DFT-r2SCAN predicts that FeRuAl2 (I4/mmm) has a largest atomic moment of 1.84 μB, a magnetisation of 0.00 T, a size of the spin polarisation at Fermi level of 0.0 % and a lead of parallel spins over the best other order of -50 meV per magnetic atom.